Formula & Symmetry & Method & Result \\
\hline
HgO₈Tc₂Y & P3̄m1, #164 & r2SCAN+rVV10 & Y 4d contribution to N(EF) in states per eV per Y atom 0.32; Hg 5d contribution to N(EF) in states per eV per Hg atom 0.001; Tc 4d contribution to N(EF) in states per eV per Tc atom 1.08; O 2p contribution to N(EF) in states per eV per O atom 0.23 \\
Ag2NiPdO4 & P2/m & r2SCAN+U & Ag 4d contribution to N(EF) in states per eV per Ag atom 0.011; Ni 3d contribution to N(EF) in states per eV per Ni atom 0.011; Pd 4d contribution to N(EF) in states per eV per Pd atom 0.041; O 2p contribution to N(EF) in states per eV per O atom 0.018 \\
NiYZn & P6̄2m, #189 & r²SCAN & Y 4d contribution to N(EF) in states per eV per Y atom 1.02; Ni 3d contribution to N(EF) in states per eV per Ni atom 0.45; Zn 3d contribution to N(EF) in states per eV per Zn atom 0.010 \\
Mg2Ti & P-3m1 & r²SCAN & Ti 3d contribution to N(EF) in states per eV per Ti atom 0.89 \\
LaNi₄Si₄ & I4/m, #87 & r²SCAN & La 5d contribution to N(EF) in states per eV per La atom 1.32; La 4f contribution to N(EF) in states per eV per La atom 0.073; Ni 3d contribution to N(EF) in states per eV per Ni atom 0.24; Si 3p contribution to N(EF) in states per eV per Si atom 0.18 \\
Pd5Se & Cmmm & r²SCAN & Pd 4d contribution to N(EF) in states per eV per Pd atom 0.71; Se 4p contribution to N(EF) in states per eV per Se atom 0.51 \\
Ti2IrPd & P4/mmm & r²SCAN & Ti 3d contribution to N(EF) in states per eV per Ti atom 1.02; Ir 5d contribution to N(EF) in states per eV per Ir atom 0.21; Pd 4d contribution to N(EF) in states per eV per Pd atom 0.13 \\
B₆Co₁₂Sr & R3̄m, #166 & r²SCAN & Sr 4d contribution to N(EF) in states per eV per Sr atom 0.16; Co 3d contribution to N(EF) in states per eV per Co atom 0.60; B 2p contribution to N(EF) in states per eV per B atom 0.14 \\
B₃Cr₃Ni & Cmcm, #63 & r²SCAN & Cr 3d contribution to N(EF) in states per eV per Cr atom 0.80; Ni 3d contribution to N(EF) in states per eV per Ni atom 0.28; B 2p contribution to N(EF) in states per eV per B atom 0.093 \\
GaSc₄SeTe₂ & P2/m, #10 & r²SCAN & Sc 3d contribution to N(EF) in states per eV per Sc atom 0.62; Ga 4s contribution to N(EF) in states per eV per Ga atom 0.002; Ga 4p contribution to N(EF) in states per eV per Ga atom 0.20; Te 5s contribution to N(EF) in states per eV per Te atom 0.002; Te 5p contribution to N(EF) in states per eV per Te atom 0.073; Se 4p contribution to N(EF) in states per eV per Se atom 0.034 \\
CoPtZn₂ & Fm3̄m, #225 & r²SCAN & Co 3d contribution to N(EF) in states per eV per Co atom 0.38; Pt 5d contribution to N(EF) in states per eV per Pt atom 0.13; Zn 3d contribution to N(EF) in states per eV per Zn atom 0.011 \\
MnNi₆Rh & P4/mmm, #123 & r²SCAN & Mn 3d contribution to N(EF) in states per eV per Mn atom 0.22; Ni 3d contribution to N(EF) in states per eV per Ni atom 0.89; Rh 4d contribution to N(EF) in states per eV per Rh atom 1.39 \\
InMgSr₂ & P4/mmm, #123 & r²SCAN & Sr 4d contribution to N(EF) in states per eV per Sr atom 0.39; In 5s contribution to N(EF) in states per eV per In atom 0.021; In 5p contribution to N(EF) in states per eV per In atom 0.65 \\
FeRhSi₂Zr & I4̄m2, #119 & r²SCAN & Zr 4d contribution to N(EF) in states per eV per Zr atom 0.76; Fe 3d contribution to N(EF) in states per eV per Fe atom 1.13; Rh 4d contribution to N(EF) in states per eV per Rh atom 0.42; Si 3p contribution to N(EF) in states per eV per Si atom 0.14 \\
L12 Ir₃Ta & Pm3̄m, #221 & r²SCAN & Ta 5d contribution to N(EF) in states per eV per Ta atom 0.11; Ir 5d contribution to N(EF) in states per eV per Ir atom 0.30 \\
Nb₆ScSn₆ & P6/mmm, #191 & r²SCAN & Sc 3d contribution to N(EF) in states per eV per Sc atom 0.25; Nb 4d contribution to N(EF) in states per eV per Nb atom 0.28; Sn 5s contribution to N(EF) in states per eV per Sn atom 0.013; Sn 5p contribution to N(EF) in states per eV per Sn atom 0.084 \\
AlZr₅ & P4/mmm, #123 & r²SCAN & Zr 4d contribution to N(EF) in states per eV per Zr atom 1.06; Al 3p contribution to N(EF) in states per eV per Al atom 0.28 \\
S₂Sc₉ & Cmc2₁, #36 & r²SCAN & Sc 3d contribution to N(EF) in states per eV per Sc atom 0.66; S 3p contribution to N(EF) in states per eV per S atom 0.034 \\
Cu₃PtZn & C2/m, #12 & r²SCAN & Pt 5d contribution to N(EF) in states per eV per Pt atom 0.28; Cu 3d contribution to N(EF) in states per eV per Cu atom 0.11; Zn 3d contribution to N(EF) in states per eV per Zn atom 0.009 \\
Bi₂RhSr & P4/nmm, #129 & r2SCAN+rVV10 & Sr 4d contribution to N(EF) in states per eV per Sr atom 0.33; Rh 4d contribution to N(EF) in states per eV per Rh atom 0.60; Bi 6s contribution to N(EF) in states per eV per Bi atom 0.018; Bi 6p contribution to N(EF) in states per eV per Bi atom 0.39 \\
Mo₅Nb₄V & P4/mmm, #123 & r²SCAN & Nb 4d contribution to N(EF) in states per eV per Nb atom 0.37; V 3d contribution to N(EF) in states per eV per V atom 0.60; Mo 4d contribution to N(EF) in states per eV per Mo atom 0.52 \\
Ag₅Ga₂In₂ & C2/m, #12 & r²SCAN & Ag 4d contribution to N(EF) in states per eV per Ag atom 0.048; In 5s contribution to N(EF) in states per eV per In atom 0.094; In 5p contribution to N(EF) in states per eV per In atom 0.39; Ga 4s contribution to N(EF) in states per eV per Ga atom 0.097; Ga 4p contribution to N(EF) in states per eV per Ga atom 0.40 \\
Pt2Sn5 & R-3m & r²SCAN & Pt 5d contribution to N(EF) in states per eV per Pt atom 0.24; Sn 5s contribution to N(EF) in states per eV per Sn atom 0.10; Sn 5p contribution to N(EF) in states per eV per Sn atom 0.27 \\
Zr3AuZn2 & P4/mmm & r²SCAN & Zr 4d contribution to N(EF) in states per eV per Zr atom 1.10; Au 5d contribution to N(EF) in states per eV per Au atom 0.24; Zn 3d contribution to N(EF) in states per eV per Zn atom 0.010 \\